Computed values

amorphous HfO2 surface with an OH density of 6.7 nm⁻², reaction Hf(NMe2)4 → HfC8H24N4(H)* (in which the surface's O-H bond parts, with what it took from the surface in brackets; Hf(NMe2)4 = tetrakis(dimethylamido)hafnium) at a full inhibitor layer of benzoic acid (bound by PhCOOH + OH* → C7H5O2* + H2O; 5.0 per nm²), less one molecule per cell,, 1.19 nm² cell / r2SCAN+rVV10 (remark: not checked against measurements; from a constrained structure, not a true saddle; one patch of a glass that a learned potential made) / ΔE‡ relative to the separated reactants: 0.60 eV / E_TS − E_IS, with the adsorbed state as initial state (IS): 1.36 eV
clean (0001) facet of Ru, reaction Hf(NMe2)4 → Hf(NMe2)3* + NMe2* (Hf(NMe2)4 = tetrakis(dimethylamido)hafnium) at a full inhibitor layer of butylsilane (bound by SiH3(nBu) → SiC4H10* + H2; 6.3 per nm²), 1.57 nm² cell / rev-vdW-DF2//r2SCAN+rVV10 (remark: not checked against measurements; a surface atom is drawn up, over an unknown barrier; from a constrained structure, not a true saddle; its electronic state is in doubt; the inhibitors move aside, over an unknown barrier; the reference layer relaxed to a lower form) / ΔE‡ relative to the separated reactants: 6.53 eV / E_TS − E_IS, with the adsorbed state as initial state (IS): 7.11 eV / increase in TS energy caused by the inhibitor, relative to the uninhibited surface, each at its best site: 9.09 eV
clean (110) facet of W, reaction WOCl4 → WOCl3* + Cl* at a full inhibitor layer of aniline (bound by aniline → C6H6N* + ½ H2; 2.7 per nm²), 1.48 nm² cell / rev-vdW-DF2//r2SCAN+rVV10 (remark: not checked against measurements; from a constrained structure, not a true saddle) / ΔE‡ relative to the separated reactants: -1.22 eV